Task: estimate the ωB97M-V//ωB97X-D3(BJ) result for MoO₂(OH)Br + H₂O → MoO₂(OH)₂ + HBr (gas-phase protonolysis) (remark: this method missed its lab check on transition metals' reaction enthalpies).
Answer: reaction enthalpy ΔH_r (298 K) 25.3 kJ/mol, Gibbs free energy of the products relative to the reactants at 100 °C and 1 bar 28.9 kJ/mol, Gibbs free energy of the products relative to the reactants at 200 °C and 1 bar 29.7 kJ/mol, Gibbs free energy of the products relative to the reactants at 300 °C and 1 bar 30.3 kJ/mol and Gibbs free energy of the products relative to the reactants at 400 °C and 1 bar 30.7 kJ/mol

Q: What does PW6B95-D3(BJ)//ωB97X-D3(BJ) give for Co(tmeda)Cl₂ + OH → Co(CH₃N(CH₃)CH₂CHN(CH₃)CH₃)Cl₂ + H₂O in the gas phase (tmeda: tetramethylethylenediamine) (remark: the same calculation in ωB97M-V missed its lab check on transition metals' reaction enthalpies; spin-contaminated)?
A: The reaction enthalpy ΔH_r (298 K) is -113.7 kJ/mol.

Task: estimate the PW6B95-D3(BJ)//ωB97X-D3(BJ) result for ScClF₂ + HF → ScF₃ + HCl (gas-phase protonolysis) (remark: the same calculation in ωB97M-V missed its lab check on transition metals' reaction enthalpies).
Answer: reaction enthalpy ΔH_r (298 K) -15.2 kJ/mol

Task: estimate the r²SCAN-D4//ωB97X-D3(BJ) result for TaHI₄ + H₂ → TaH₂I₃ + HI (gas-phase protonolysis) (remark: the same calculation in ωB97M-V missed its lab check on transition metals' reaction enthalpies).
Answer: reaction enthalpy ΔH_r (298 K) 126.2 kJ/mol